First-principles data

Formula; Case; Method; Remark; Eb relative to 2 free F atoms (positive if bound), at fixed charge q = 0 [eV]; E_bind(2 F) referenced to free atoms, positive for binding, at EF = EV of a-HfO2 [eV]; Passivation energy gain relative to 2 free F atoms (positive = bound), for a midgap Fermi level in a-HfO2 [eV]; Binding energy of 2 F relative to free atoms (positive = bound), with the Fermi level at the conduction band minimum of amorphous HfO2 [eV]
near-interfacial V_O defect containing 2 added F atoms, a-HfO2 on a-SiO2; 1.5 angstroms inside the SiO2 (amorphous) from interface 1; HISS; "one site in one model; not checked against measurements"; 11.39; 3.35; 9.71; 11.39